Co substituting for Si at the asymmetric 61.9° grain boundary (1 -5 5)/(-7 -1 1) (Σ17) in fluorite CoSi2 (lowest arrangement found, 7.93 antisite atoms per nm²) was studied in DFT-PBEsol (remark: not checked against measurements; a lower structure may exist), where its average ΔE_seg per antisite with respect to substitution in bulk CoSi2 (negative values favor segregation) equals -1.60 eV.